Q: What does r2SCAN+rVV10 give for rhombohedral InSbTe₃ in R3m?
A: The shear modulus is 11 GPa and the Young's modulus (Y) is 29.3 GPa.

Task: estimate the r2SCAN+rVV10 result for the (10-14) rhombohedral ErTlTe₂ surface in R-3m (remark: 4f levels left out).
Answer: ionization energy (IE) calculated with a semilocal XC functional 4.02 eV and EA (semi-local DFT) 3.27 eV

Task: estimate the r2SCAN result for orthorhombic RuNi₃V₄Zr₄ in Amm2 (remark: the magnetic order is undecided).
Answer: largest local moment 1.06 μ_B, saturation magnetization 0.20 T, magnitude of the spin polarization at the Fermi level 6 % and energetic preference for ferromagnetism over the lowest-lying alternative ordering 0.0 meV per magnetic atom

Task: estimate the r2SCAN+rVV10, without spin-orbit coupling, over all directions result for trigonal AlGeO₃ in P-31m.
Answer: electron band mass 0.46 m_e

Task: estimate the r2SCAN+rVV10 result for tetragonal In₂AsSe in P4/mmm.
Answer: compression modulus 71 GPa

Task: estimate the r2SCAN result for orthorhombic Mg₂BiO₄ in P222₁.
Answer: shear modulus 58 GPa and Young's modulus (Y) 150 GPa

Q: What does B3LYP give for Cu2GeO3 in Cc?
A: The atomic volume is 13.4 Å³ per atom.

Task: estimate the r2SCAN result for tetragonal IrMnO₄ in I4₁md.
Answer: largest local moment 2.43 μ_B, saturation magnetization 0.00 T and energetic preference for ferromagnetism over the lowest-lying alternative ordering -30 meV per magnetic atom